Calculated properties

Within HSE06 on r²SCAN geometries, a Zn atom (bonded to 4 O; 3.08 Å from the defect) at interstitial H (charge -1; as a hydroxyl; nearest metals Ga at 2.4 Å, In at 2.5 Å, Ga at 2.5 Å, Zn at 2.6 Å and Zn at 2.6 Å) in a-InGaZnO (In:Ga:Zn = 5:1:6) (remark: such values missed their lab check; a learned potential made the glass; it may ionize in a larger cell; metals trap two of the electrons, and in HSE06 such forms are almost never as stable as charge +1; includes a lasting rearrangement of the glass; the sign means little, as η is near 1) is found to have a quadrupole coupling C_Q of ⁶⁷Zn of 20.1 MHz.
Within RPBE//r²SCAN+rVV10, the ligand transfer F* + GeCl4 → Cl* + GeFCl3, which hands Cl to a top In atom (originally bonded to 6 F) on InF3(01-12) (1.17 nm² cell) (remark: r2SCAN+rVV10 missed its lab check on barriers) is found to have an activation barrier (from the adsorbed state) of -0.12 eV, a transition-state energy (relative to the separated reactants) of 0.74 eV and a reverse barrier (from the adsorbed products) of 0.33 eV.
Within HSE06 on r²SCAN geometries, an O atom (bonded to 2 In and 1 Zn; 3.73 Å from the defect) at an O vacancy (charge 0; the missing O was bonded to 1 In and 2 Ga; nearest metals In at 1.4 Å, Ga at 1.8 Å, Ga at 2.3 Å, In at 3.5 Å and In at 3.5 Å) in amorphous In-Ga-Zn oxide (In:Ga:Zn = 3:1:1) (remark: such values missed their lab check; a learned potential made the glass; it may ionize in a larger cell) is found to have a quadrupole coupling C_Q of ¹⁷O of 5.60 MHz.
the exchange reaction Pt(CH₂CHCH₂)₂(g) + GeH₄(g) → PtH(CH₂CHCH₂)(g) + GeH₃CH₂CHCH₂(g) was studied in ωB97X-D3(BJ), where its Pt-H distance (new bond in the first product) equals 1.61 Å, its Pt-H Mayer bond order (new bond in the first product) equals 0.93, its Hirshfeld charge on the Pt in the first product equals 0.15 e, its Ge-C distance (new bond in the second product) equals 1.96 Å, its Ge-C Mayer bond order (new bond in the second product) equals 0.98 and its Hirshfeld charge on the Ge in the second product equals 0.28 e.
Within DD-r²SCAN, the Fe_Ga-Liᵢ complex in gallium nitride (in its lowest form at each charge) (remark: not checked against measurements) is found to have a relaxation volume (charge +1, Fermi level at the valence band top) of 5.9 Å³, a relaxation volume (charge +1, Fermi level at the conduction band bottom) of 12.0 Å³, a slope of the formation energy with tensile biaxial strain in the (001) plane (charge +1, Fermi level at the valence band top) of -158 meV/%, a slope of the formation energy with tensile strain under uniaxial stress along [100] (charge +1, Fermi level at the valence band top, minimum over orientations) of -54 meV/% and a slope of the formation energy with tensile strain under uniaxial stress along [100] (charge +1, Fermi level at the valence band top, maximum over orientations) of -51 meV/%.
Within r²SCAN+rVV10//rev-vdW-DF2, the reaction Ni(iPr-dad)* → Ni* + iPr-dad* on Al-terminated Ni2Al3(10-11) (iPr-dad: 1,4-diisopropyl-1,4-diazabutadiene) (remark: the same calculation in rev-vdW-DF2 missed its lab check; the barrier may be far too high, as the top wasn't joined to the reactant; no saddle, as the path falls straight to the products) is found to have an energy of the proposed path's top above the adsorbed reactant of 0.60 eV.
A surface O atom (bonded to Ta, and to Al of the adsorbate; 1.2 Å below the adsorbate-free surface's top heavy atom) beside the adsorbed product of the step O-H* + AlEt3 → O-AlEt2* + C2H6 on amorphous Ta₂O₅ bearing 4.7 OH groups per square nanometer (coverage 0.79 per nm²) was studied in PBEsol ΔSCF on r²SCAN+rVV10 geometries (remark: its lab check passed, but had no case like this; one small patch, and a learned potential made the glass; the surface is metastable, as it has a lower form; the product may have lower forms), where its core-level O 1s binding energy (from the vacuum level of the adsorbate-free surface, calibrated to one measured line) equals 534.72 eV and its core-level O 1s binding-energy shift (relative to the substrate's own line) equals -0.62 eV.
the gas-phase ligand exchange Pt(CH3)3Cp + Si2H6 → PtH(CH3)2Cp + CH3SiH2SiH3 was studied in ωB97M-V on a saddle from the learned potential OrbMol-v2 (remark: not checked against measurements; DFT didn't confirm this saddle), where its transition-state electronic energy relative to the separated reactants (singlet path) equals 150.0 kJ/mol.
SiH₂Br₂* dissociation into SiHBr₂* and H* on the Si-terminated C49-TiSi₂(021) surface (a < c < b) was studied in r²SCAN+rVV10//rev-vdW-DF2 (remark: the same calculation in rev-vdW-DF2 missed its lab check; the path may rise further; only an estimate, as no saddle converged), where its activation barrier from the adsorbed reactant equals 0.31 eV and its energy of the transition state relative to the gas-phase reactant equals -0.07 eV.
Within r²SCAN on HSE06 geometries, the Mg_Al-N_O complex in alpha-aluminum oxide (charge +1, spin 1/2, about C1 symmetry, nucleus: Al with 5 O at 1.86 to 1.96 Å and 1 N at 2.06 Å, 2.06 Å from the atom with the most spin) is found to have a quadrupole coupling eQVzz/h of ²⁷Al of 3.99 MHz and a net spin on the atom (in its Voronoi cell) of -0.003 electrons.
the elementary step cyclo[CH₂CH₂CH₂CH₂CH₂]* → cyclo[CH₂CH₂CH₂CH₂CH]* + H* on Si-terminated HfSi (210), axes b < c < a was studied in harmonic transition-state theory on optB88-vdW//rev-vdW-DF2 (remark: the same calculation in rev-vdW-DF2 missed its lab check on barriers), where its log10 of the forward rate constant in s⁻¹ (200 °C) equals 3.1, its log10 of the forward rate constant in s⁻¹ (300 °C) equals 4.7, its log10 of the forward rate constant in s⁻¹ (400 °C) equals 5.8, its log10 of the backward rate constant in s⁻¹ (300 °C, per site at unit coverages) equals 9.4 and its log10 of the reaction probability per collision from the gas (300 °C) equals -6.5.
Within HISS, a NH-decorated O vacancy near the interface of orthorhombic HfO₂(100) on an amorphous SiO₂ layer (0.7 Å into the orthorhombic HfO2 from interface 1) (remark: one site in one model; a metastable level in HSE06; the passivant doesn't stay bonded at the defect; its depth differs with its charge; the same calculation in HSE06 missed its lab check) is found to have a transition level above valence band of orthorhombic HfO2 (+4/+3) of 2.64 eV, a transition level above valence band of orthorhombic HfO2 (+3/+2) of 2.57 eV and a transition level above valence band of orthorhombic HfO2 (+2/+1) of 3.33 eV.
Al substituting for Zr paired with an O vacancy at the 180° domain wall on (010) in polar orthorhombic (Pca2₁) ZrO₂ (with the tetragonal pattern reversed and the polar layers in register, which is locally Pbca, charge +1, defect at (0, 0, 0) and (-0.25, -0.25, -0.25) of the non-polar parent's cell, 3-fold O site, one defect per 54 Å² of wall, wall moving with oxygen crossing the cation plane) was studied in r²SCAN on r²SCAN+rVV10 geometries (remark: not checked against measurements; the defect partly reverses its neighbours; the defect changes its form as the wall passes; a layer can be half reversed, so the wall's places are only nominal; a lower form, in which an atom hops or much of the host moves, isn't counted; uncorrected for its images' field, which can attract the wall), where its barrier for the wall to step through the defect (easier direction) equals 0.453 eV, its barrier for the wall to step through the defect (harder direction) equals 0.591 eV, its highest overall climb for the wall to pass the defect (easier direction) equals 1.061 eV and its highest overall climb for the wall to pass the defect (harder direction) equals 1.437 eV.
The etch step H(g) → H (on its neighbour Si), with the surface's Si-Si parted (the first reaction of H• near the Si-Si back bond of (*GeCl)(*Si)2SiCl) on Si0.5Ge0.5(100)-(2×1), with one Cl on each dimer atom (near the site: one Si atom starts bonded to Si at 2.36, Si at 2.36, Si at 2.39, Ge at 2.41 Å, 1.22 nm² cell) was studied in r²SCAN+rVV10 (remark: one random arrangement of the alloy), where its zero-point correction to the adsorption energy before reaction equals 0.03 eV and its zero-point correction to the reaction energy (from the separated reactants to the product) equals 0.19 eV.
Within PBE0-D3(BJ)//ωB97X-D3(BJ), the gas-phase abstraction Rh(MeCp)(chd) + CH3 → Rh(cyclo[C(CH2)CHCHCHCH])(chd) + CH4 (chd: 1,3-cyclohexadiene) (remark: the same calculation in ωB97M-V missed its lab check on activation energies) is found to have an activation enthalpy at 298 K (from separated reactants, doublet path) of 27.8 kJ/mol.
Within r2SCAN, a Ga atom (bonded to 5 O; 2.41 Å from the defect) at interstitial H (charge -1; as a hydroxyl; nearest metals Ga at 2.4 Å, Ga at 2.4 Å, In at 2.8 Å, Ga at 2.9 Å and Ga at 3.0 Å) in a-InGaZnO (In:Ga:Zn = 1:2:1) (remark: such values missed their lab check; a learned potential made the glass; it may ionize in a larger cell; metals trap two of the electrons, and in HSE06 such forms are almost never as stable as charge +1; includes a lasting rearrangement of the glass) is found to have a quadrupole coupling C_Q of ⁷¹Ga of 26.0 MHz and a field-gradient asymmetry η of 0.76.
H adatom on Al/Co-terminated CoAl(110) with 14.3 Al per nm² preadsorbed (0.91 nm² cell) was studied in RPBE//rev-vdW-DF2 (remark: the same calculation in rev-vdW-DF2 missed its lab check on clean surfaces), where its formation energy (against H2(g)) equals -0.50 eV and its change in adsorption energy from the clean surface (positive if weaker) equals 0.10 eV.
The C_O-Sr_Hf complex in ordered Hf₀.₅Zr₀.₅O₂ (Pc, no. 7) (polar orthorhombic phase, Hf and Zr in alternate (001) planes, charge -1, spin 1/2, on the O site with 2 Hf and 1 Zr at a mean 2.11 Å, about C1 symmetry, nucleus: Zr with 7 O at 2.05 to 2.30 Å, 3.55 Å from the atom with the most spin) was studied in DD-PBE0 on HSE06 geometries (remark: the isotropic part is numerically unsure by about 3 MHz; the isotropic part lacks core polarization), where its isotropic ⁹¹Zr hyperfine coupling a equals -5.99 MHz.
An O atom (of a hydroxyl; neighbours Ga at 1.90 Å (which has 4 O), Ga at 1.95 Å (5 O); H at 1.002 Å; 1.0 Å from the defect) at interstitial H (charge +1; as a hydroxyl; nearest metals Ga at 2.2 Å, Ga at 2.4 Å, Ga at 2.5 Å, In at 2.9 Å and Ga at 3.3 Å) in amorphous In-Ga oxide (In:Ga = 1:2) was studied in r²SCAN ΔSCF (remark: a learned potential made the glass; without the cell's charged background, about 0.2 eV higher per unit of positive charge), where its core-level O 1s binding-energy shift (relative to its element's mean in the defect-free film) equals 1.45 eV.
The C_N-V_N complex in cubic boron nitride (charge -1, spin 1/2, about Cs symmetry, nucleus: B with 4 N at 1.54 to 1.57 Å, 5.16 Å from the atom with the most spin, mean of 2 alike) was studied in r²SCAN on HSE06 geometries (remark: in a test radical the isotropic part was over 25% off the all-electron value), where its isotropic ¹¹B hyperfine coupling a equals 9.31 MHz and its axial ¹¹B hyperfine coupling b (A∥ = a + 2b) equals 1.13 MHz.
Within r²SCAN+rVV10, a top Cu atom (originally bonded to 3 O) carrying 2 acnac (the surface has 2 H on its O atoms; acnac = 4-iminopent-2-en-2-olate) on bare CuO(111) (1.39 nm² cell) (remark: a state may be metastable; another spin state is close in energy; includes a change of distant moments; its electronic state is in doubt; r2SCAN+rVV10 distorts this crystal's cell) is found to have a Bader charge of the Cu atom of 1.17 e, a total Bader charge of the ligands of -1.05 e, an outward displacement of the Cu atom of 2.51 Å, a length of the Cu atom's shortest bond to the surface of 2.22 Å and a number of the Cu atom's remaining bonds to the surface of 1.
Within PBEsol ΔSCF on HSE06 geometries, a C atom (bonded to 3 Si at 1.77 to 1.79 Å; 2.2 Å from the defect's centre; 0.7 Å into the 4H-SiC from the interface) at a Si vacancy with added 2 H (charge -2; 2.2 Å into the 4H-SiC from the interface) in a stack of SiO₂ on a 4H-SiC(112̄0) substrate (remark: atoms' shifts narrowly missed their lab check; one small model of the interface) is found to have a core-level C 1s binding-energy shift (relative to the mean line inside the 4H-SiC without the defect) of -2.40 eV, an initial-state part of the C 1s shift (relative to the mean line inside the 4H-SiC without the defect) of -2.55 eV and a final-state (screening) part of the C 1s shift (relative to the mean line inside the 4H-SiC without the defect) of 0.15 eV.
Within r2SCAN, Zr at the Ir(111)/α-quartz SiO₂(0001) coincidence interface with O-terminated SiO₂ (one solute atom per 0.83 nm², matched at 13:4 surface cells, rotated by 13.9°, SiO2 strained by -0.4% and -0.4%) (remark: not checked against measurements; an idealized interface, with no sites tried inside the SiO2; the partner has distorted; may depend strongly on the coverage) is found to have a segregation energy from a substitutional site in bulk Ir (negative if bound) (most stable site) of -4.18 eV.
interstitial O near the HfSiO₄/Si(001) interface (0.5 Å into the Si from interface 2, the lower (001) face of Si against HfSiO4, bonded to 3 Si at charge +2, bonded to 2 Si at charge -2) was studied in HSE06 (remark: one site in one model; shallow levels aren't counted), where its stable charge across the gap of Si equals 0.00 e.
Within harmonic transition-state theory on rev-vdW-DF2, the reaction AlH(acac)* → AlH* + acac* on Al/Cu-terminated θ-CuAl2(101) (acac: acetylacetonate) (remark: this method missed its lab check on barriers) is found to have a log10 of the forward rate constant in s⁻¹ (200 °C) of 1.3, a log10 of the forward rate constant in s⁻¹ (300 °C) of 3.8, a log10 of the forward rate constant in s⁻¹ (400 °C) of 5.5 and a log10 of the backward rate constant in s⁻¹ (300 °C, per site at unit coverages) of 8.2.
Within HSE06, Be on Ga's site next to a vacancy of As in CuAu-I ordered InGaAs2 (P-4m2) (an ordered alloy, in its lowest form at each charge) (remark: not checked against measurements) is found to have a transition level above valence band (+2/0) of 0.07 eV, a pressure coefficient of the transition level's height above the valence band (+2/0) of -108 meV/GPa and a pressure coefficient of the transition level's depth below the conduction band (+2/0) of 211 meV/GPa.
subsurface interstitial O under the Si-terminated ZrSi2(021) surface (axes c < a < b, the most weakly bound atom of an adsorbed layer of 9.8 O atoms/nm² (6 per cell), with the others left on the surface, most stable site 2.58 to 5.16 Å deep) was studied in rev-vdW-DF2 (remark: this method missed its lab check on pure metals), where its energy relative to O on the surface equals 1.86 eV.
The Cu-Cu pair (Cu on Al's site) in Al (Fm-3m) (108-site supercell, 4.86 Å apart, on lattice sites 4.88 Å apart, sharing 2 host neighbours) was studied in RPBE on rescaled r²SCAN geometries (remark: the same calculation in r2SCAN missed its lab check on indium's pairs in Cu and Ag; may not be converged with the k-mesh), where its binding energy (positive if they attract) equals 0.001 eV.
An ordered monolayer of the thiol C7H8S (R-SH → RS* + H*, R = benzyl, H* on a surface anion) on clean monoclinic WO₃(001) (3.69 molecules per nm², 2 per cell) was studied in rev-vdW-DF2 (remark: this kind of calculation missed its lab check; protons moved, so the layer isn't quite the equation's product), where its monolayer thickness (from the uncoated surface's top atom to the molecules', not counting H) equals 5.2 Å.
Within HSE06 on r²SCAN geometries, a Zn atom (bonded to 4 O; 3.60 Å from the defect) at an O vacancy (charge +2; the missing O was bonded to 3 In and 1 Zn; nearest metals In at 2.2 Å, Zn at 2.4 Å, In at 2.4 Å, In at 2.5 Å and Zn at 2.8 Å) in a-InGaZnO (In:Ga:Zn = 2:1:3) (remark: such values missed their lab check; a learned potential made the glass) is found to have a quadrupole coupling C_Q of ⁶⁷Zn of -16.5 MHz.
Within r2SCAN, layered hexagonal phase of ZnO with a manganese cation fraction of 25%, constrained to stay flat (stress-free, one quasi-random Zn36Mn12O48 cell) (remark: not checked against measurements; an electronic state is unsure; a structure has almost no gap, so the k-mesh may be too coarse; sensitive to the k-mesh or electronic state) is found to have an energy relative to the wurtzite phase of 91.6 meV per formula unit.
the second transition state in the aqueous cleavage of the Ge-O bond of Ge(OH)3-OGe(OH)3 (a cluster model of GeO2) by acid hydrolysis with H3O⁺ (no further explicit waters, etchant at 1 mol/L, associative path; at this point: Ge-O breaks) was studied in ωB97M-V/SMD//B3LYP-D4, where its Ge-O Wiberg bond order (bond to the leaving group) equals 0.14, its intrinsic atomic orbital charge on the central Ge equals 1.81 e and its intrinsic atomic orbital charge on the leaving O equals -0.82 e.